Simulation summary

the aqueous equilibrium [Ru(H2O)6]³⁺ + C6H5N3 ⇌ [Ru(C6H5N3)(H2O)5]³⁺ + H2O, ligand, in any protonation state: benzotriazole by ωB97M-V/SMD//B3LYP-D4 with 12 explicit outer waters (remark: this method missed its lab check; the method's mean absolute error on like measurements is 1.8 log units; a structure keeps a stray imaginary mode) → decadic logarithm of the complexation constant at 25 °C 5.5, ΔG° of reaction at 25 °C -31.3 kJ mol⁻¹
[Ir(NH3)3(H2O)3]³⁺(aq) + NH3(aq) ⇌ [Ir(NH3)4(H2O)2]³⁺(aq) + H2O by ωB97M-V/SMD//B3LYP-D4 with 12 explicit outer waters (remark: this method missed its lab check; the method's mean absolute error on like measurements is 1.8 log units) → decadic logarithm of the complexation constant at 25 °C 8.5, ΔG° of reaction at 25 °C -48.3 kJ mol⁻¹
aqueous-phase ligand substitution ([Cu(H2O)4]⁺ + C5H5N → [Cu(C5H5N)(H2O)2]⁺ + 2 H2O), ligand, in any protonation state: pyridine by LC-ωPBE-D3(BJ)/SMD//B3LYP-D4 with no outer waters (remark: the same calculation in ωB97M-V/SMD missed its lab check; the method's mean absolute error on like measurements is 8.8 log units) → decadic logarithm of the complexation constant at 25 °C 7.5